Computed values

Q: What does HISS give for the MgZn2WN4 (100) surface in I-42m (11.7 Å film)?
A: The ionization potential (IP) is 6.87 eV.

Task: estimate the N12-SX result for the CdO (101) surface in I4/mcm (8.0 Å film).
Answer: ionization potential (IP) 5.90 eV

Task: estimate the HSE06+D3(BJ) result for a sheet of Hf2Zr2SnS10 in C2/m (1 layer).
Answer: ionization potential (IP) 7.15 eV

Task: estimate the GGA-PBEsol result for the ordered Hg0.5Zn0.5S0.5Se0.5 (010) surface in Pm (18.1 Å film).
Answer: ionization potential (IP) 5.47 eV

Task: estimate the HSE result for the (110) surface of CdBiS2Cl in C2/m (11.3 Å film).
Answer: ionization potential (IP) 6.63 eV

Q: What does PBEsol+D3(BJ) give for the BaH2TeO2F4 (100) surface in Pmn21 (8.2 Å film)?
A: The ionization potential (IP) is 6.97 eV.

Task: estimate the r²SCAN result for the KAuO2 (100) surface in Cmcm (8.7 Å film).
Answer: ionization potential (IP) 3.82 eV

Task: estimate the HSE result for the BaSnNb2O8 (110) surface in C2/m (10.0 Å film).
Answer: ionization potential (IP) 7.62 eV

Task: estimate the r²SCAN+rVV10 result for the Cd2ZnSe3 (11-20) surface in P3m1 (4.2 Å film).
Answer: ionization potential (IP) 6.02 eV

Q: What does r²SCAN give for the Ag3AsS4 (100) surface in Pmn21 (3.9 Å film)?
A: The ionization potential (IP) is 5.68 eV.

Q: What does HISS give for the (100) surface of Cd4HgSSe4 in Imm2 (8.6 Å film)?
A: The ionization potential (IP) is 6.55 eV.

Task: estimate the HISS result for the In2AlNP2 (010) surface in Imm2 (7.9 Å film).
Answer: ionization potential (IP) 5.08 eV

Task: estimate the HSE result for the (110) surface of wurtzite-derived Mg2SbN3 in Cmc21 (10.2 Å film).
Answer: ionization potential (IP) 6.15 eV

Task: estimate the HSE result for the Cs2PbSbH (010) surface in P21/m (7.0 Å film).
Answer: ionization potential (IP) 3.31 eV

Task: estimate the GGA-PBEsol result for a (10-10)-oriented film of Li3LaAs2 (about 11 Å thick, with Cu for the outermost Li).
Answer: ionization potential (IP) 4.81 eV

Q: What does r²SCAN give for the UO3 (100) surface in P212121 (10.4 Å film)?
A: The ionization potential (IP) is 7.24 eV.

Task: estimate the GGA-PBEsol result for the Na2TlPO4 (100) surface in I-42m (8.4 Å film).
Answer: ionization potential (IP) 5.69 eV

Task: estimate the rev-vdW-DF2 result for a 2D sheet of ordered GaSe0.5S0.5 in P-3m1 (3 layers) (remark: doubtful).
Answer: ionization potential (IP) 5.65 eV

Q: What does r²SCAN give for a 2D sheet of ScBiTe3 in R3m (2 layers) (remark: doubtful)?
A: The ionization potential (IP) is 6.16 eV.

Q: What does HSE give for the ordered In0.25Al0.75P0.25As0.75 (11-20) surface in R3m (10.1 Å film)?
A: The ionization potential (IP) is 5.78 eV.

Task: estimate the r²SCAN result for the SrCuCo2F8 (010) surface in Cmmm (10.8 Å film).
Answer: ionization potential (IP) 5.67 eV

Q: What does GGA-PBEsol give for the point defect Vac(Cl)^0 in a sheet of LaH2Cl (72-atom cell) (remark: doubtful)?
A: The ionization potential (IP) is 4.16 eV.

Task: estimate the WC result for the (100) surface of InGa2Al3P6 in C2 (17.6 Å film).
Answer: ionization potential (IP) 5.55 eV

Task: estimate the GGA-PBEsol result for the MgCd2S2Se (100) surface in Imm2 (6.2 Å film).
Answer: ionization potential (IP) 5.92 eV